First-principles data

Q: What does DFT-PBEsol give for SnCd2ZnO4 (P3m1)?
A: The mean atomic volume is 15.7 Å^3/atom.